Computed values

When Bi2 O7 Te2 [C2/m] is calculated with HSE, the calculated band gap is 3.6 eV.
We ran r2SCAN+rVV10 on Be3 P4 Sb2 [C2/m] and found that its density is 3.75 g/cm³, its energy above competing phases is 67 meV/atom and its cohesive energy is 3.72 eV/atom.
Experiment gives FeF3 (R-3c) a formation enthalpy of -1042 kJ/mol, or -2.7 eV/atom (298 K). We ran r²SCAN on HTB-FeF₃ and found that its formation energy is -2.6 eV per atom.
When Au2 O5 Ru1 [P2₁/c] is calculated with r2SCAN+rVV10, the magnetic moment is 0.0 μB per atom.
We ran PBEsol+DMFT at 600 K on lithiophilite (LiMnPO₄) and found that its magnetic ions' share of the states at the poorer edge of the gap by DMFT, taken as 0 if there is no gap or a wide band sets it is 0.00 %.
When C1 Sr2 [P4/mmm] is calculated with r²SCAN, the formation energy is 0.0 eV per atom.
We ran r²SCAN on Mg4 N4 Ta1 [P-1] and found that its volume is 12 Å³ per atom.
We ran HSE on Fe2 Mg2 O9 Tc2 [P-3c1] and found that its calculated band gap is 2.7 eV.
We ran r2SCAN+rVV10 on Hg1 Ni1 Se2 [R-3m] and found that its magnetic moment is 0.0 μB per atom.
When Hf1 Sr2 Zn1 [Pmma] is calculated with r²SCAN, the density is 4.70 g/cm³, the energy above competing phases is 1 meV/atom, the cohesive energy is 2.98 eV/atom and the states at Fermi level is 1.01 per eV per atom.
When TiGa2Sn2 [Amm2] is calculated with r²SCAN, the formation energy is -0.2 eV per atom.
We ran GGA-PBEsol on In3B4 [C2/m] and found that its density is 5.77 g/cm³ and its states at Fermi level is 0.15 per eV per atom.